Ir1 Pd1 in Fddd, no. 70 / mBEEF / density of states within about 0.4 eV of the Fermi level 1.054 states/eV per atom
Pb5 S1 Se2 Te2 in Immm, no. 71, (010) face, 9.3-Å-thick slab / HSE06 / calculated band gap 1.01 eV
C2 N1 Zr3, (10-10) thin film, ~8 Å thick ({211} of the parent cubic lattice), outermost C replaced by B / PBEsol / calculated band gap 0.00 eV
Nb3 Pt2 Ti4 in P-3m1, no. 164, (10-10) face, 7.7-Å-thick slab / r²SCAN+SOC / work function 3.88 eV